Calculated properties

cadmium hafnium nitride (CdHfN2) (space group I-42d)
functional: DFT-PBEsol
volume: 15 Å³ per atom

hafnium zirconium tin selenide (HfZrSn2Se8) (space group P-1)
functional: vdW-DF-cx
remark: doubtful: it includes the strain energy of another functional's geometry
energy of mixing from ZrSnSe4 and HfSnSe4 in the C2/m structure: 0.170 meV/atom